r2SCAN+rVV10 predicts that the monoclinic Mg$_3$Te$_2$Se(33$\bar{1}$) surface (Cc) has a surface energy per unit area of 0.51 J m-2. HSE06+D3 predicts that monoclinic GaPSe$_2$S$_2$ (C2) has a calculated minimum direct energy gap of 2.94 eV, a calculated band gap with SOC of 2.51 eV, a ρ$_{calc}$ of 3.90 g/cm^3 and a ΔE vs. competing phases of 2 meV per atom. r2SCAN+D4 gives triclinic Li$_2$C$_2$N$_8$·2H$_2$O (P$\bar{1}$) a ΔH$_f$ of -0.47 eV per atom. vdW-DF3-opt2 predicts that orthorhombic Pd$_2$Se$_3$ (Pmmn) has an average volume per atom of 23.5 Å³ per atom. r2SCAN gives La5Pt2O12 (C2/m) an average volume per atom of 15.5 Å³ per atom. r2SCAN gives orthorhombic Sc$_5$Pt$_4$Si$_6$ (Immm) a ρ$_{calc}$ of 7.85 g/cm^3, a ΔE vs. competing phases of -19 meV per atom, an atomisation energy per atom of 5.88 eV per atom and a DOS at the Fermi level of 0.27 per eV per atom. r2SCAN predicts that orthorhombic Y$_4$NiGa$_3$ (Pmm2) has a ρ$_{calc}$ of 5.63 g/cm^3, a ΔE vs. competing phases of 47 meV per atom, an atomisation energy per atom of 4.33 eV per atom and a DOS at the Fermi level of 0.68 per eV per atom. r2SCAN predicts that the tetragonal V$_5$SiB$_2$(102) surface (I4/mcm) has a surface energy per unit area of 3.26 J m-2.